Simulation summary

When C10H16N2O2 (space group P-1) (under 1 GPa) is calculated with HSE06+D3, the calculated band gap is 4.18 eV.

When rock-salt LaP (space group Fm-3m) is calculated with DFT-LDA (remark: without LO-TO splitting), the top optical phonon is 171 cm⁻¹.

We ran GGA-PBEsol on InK2 (space group P6/mmm) and found that its elastic constant C13 is 3.28 GPa, its elastic constant C33 is 16.97 GPa, its elastic constant C44 is 2.65 GPa, its Poisson's ratio (Hill average) is 0.312, its longitudinal speed of sound in a polycrystal is 2.389 km/s and its transverse speed of sound in a polycrystal is 1.250 km/s.

When Bi2Sb2Se3Te3 (space group Pm) is calculated with SG4, the density of states within about 0.2 eV of the Fermi level is 0.149 states/eV per atom.

When AgAlSe2O8 (space group C2/m) (at 2 GPa) is calculated with GGA-PBEsol, the volume is 12.4 Å³ per atom.

We ran GGA-PBEsol on CaCoF6 (space group R-3m) and found that its calculated band gap is 0.00 eV.

We ran GGA-PBEsol on MgCd3Te4 (space group P21/m) and found that its volume is 26.8 Å³ per atom.

We ran vdW-DF-cx on N3Pb3V (space group Cmcm) and found that its density of states within about 0.4 eV of the Fermi level is 0.314 states/eV per atom.

We ran r²SCAN on magnesium gallium oxide (space group Pnma) and found that its volume is 9.5 Å³ per atom.

When MgNi9Y2 (space group R3m) (biaxial ε_∥ = +0.75%, (10-10) plane) is calculated with SevenNet-0 (machine-learned potential), the energy relative to the unstrained cell is 0.997 meV/atom and the mean in-plane stress, positive in tension is 1.518 GPa.

When Se8TaZr3 (space group R-3m) is calculated with TM, the calculated band gap is 0.00 eV.

We ran GGA-PBEsol on V3Mo3Si2 (space group R32) and found that its volume is 13.4 Å³ per atom.

When Al5As2N2Sb (space group R3m) is calculated with PET-OMAD-S (machine-learned potential) (remark: without LO-TO splitting), the top optical phonon is 690 cm⁻¹.

We ran GGA-PBEsol on CrSb2Zr6 (space group P-62m) and found that its volume is 20.8 Å³ per atom.

When C4H6O2 (space group P2_1/c) (under 6 GPa) is calculated with GW (G0W0 from PBE), the calculated smallest direct gap is 7.984 eV.

We ran DD-r2SCANH on Al3B3N3P2Sb (space group P31m) ((0001)-plane biaxial strain: +1.5%, cell clamped out of plane) and found that its calculated smallest direct gap is 1.368 eV and its median energy of the optical transitions is 6.494 eV.

When Cu3O8P2 (space group P-1) is calculated with HSE (remark: not the ground state), the energy of formation is -1.65 eV per atom. Experiment gives Cu3O8P2 (P-1) a formation enthalpy of -2231.4 kJ/mol (298 K).

When BiIn4S3 (space group I4/mmm) is calculated with HSE, the density of states within about 0.2 eV of the Fermi level is 0.310 states/eV per atom.

We ran optPBE-vdW on C2MoN4RuTa4 (space group Cm) (biaxial ε_∥ = +1%, (001) plane) and found that its volume is 11.9 Å³ per atom.

We ran GGA-PBEsol on AsRhTh (space group P-43m) and found that its density of states within about 0.4 eV of the Fermi level is 0.929 states/eV per atom and its energy relative to the F-43m order is 563.3 meV/atom.

When O3PbPt (space group Cmcm) is calculated with MACE-MPA-0+D3(BJ) (machine-learned potential), the volume is 13.4 Å³ per atom.

When AgAu4Sn (space group F-43m) is calculated with HSE, the calculated band gap is 0.00 eV.

We ran LDA+U on ILiNiO6 (space group P312) and found that its lowest optical phonon at the zone centre (negative if imaginary) is 177.0 cm⁻¹.

We ran HSE on Hf2PdN (space group Cmcm) and found that its density of states within about 0.2 eV of the Fermi level is 0.516 states/eV per atom.

We ran GGA-PBEsol on AuRhVZn (space group I-4m2) (using the TaRhAuZn cell parameters) and found that its mean distance to the nearest neighbour is 2.770 Å and its mean distance from the V site to its 12 nearest neighbours is 2.776 Å.

We ran RPA@r2SCAN on NiAl (space group P213) and found that its energy of formation is -0.57 eV per atom. As measured, NiAl (Pm-3m) has a formation enthalpy of -121 kJ/mol.

We ran PBEsol+DMFT on HfTi2Pt4Sb4 (space group C2) and found that its largest lasting moment of a d shell in the paramagnet is 0.054 μB and its largest instantaneous moment of a d shell is 1.580 μB.

When C5H9NO3S (space group P1) (under 3 GPa) is calculated with HSE06+D3(BJ), the calculated smallest direct gap is 5.587 eV.

When C8H10 (space group P21/c) (at 2 GPa) is calculated with OFR2, the calculated band gap is 4.13 eV.

We ran rev-vdW-DF2 on SSeSi (space group P-4m2) (using the GeSeS cell parameters) and found that its bulk modulus is 26 GPa.

We ran HSE on FeSnTe4Tl2 (space group I-42m) and found that its net moment is 0.00 μB per atom.

When Co4Cu3Ni (space group Immm) is calculated with GGA-PBEsol, the density of states within about 0.2 eV of the Fermi level is 1.052 states/eV per atom, the spin polarisation near the Fermi level is -73.07 % and the largest spin moment on one atom is 1.607 μB.